- EuI2 (space group P21/c), (010) surface, 8.1 Å film: r2SCAN meta-GGA electron affinity 1.8 eV
- NaIO₃ (space group Pnma), (100) face, 6.4 Å film: HSEsol electron affinity 2.8 eV